Computed values

DFT-r2SCAN run on NTa [P-62m], ε-phase structure, in shear on (01-10) along [0001], other stresses relaxed finished: bond distance r_Ta–N (bond with the largest elongation, shear strain 17.5%) = 2.400 Å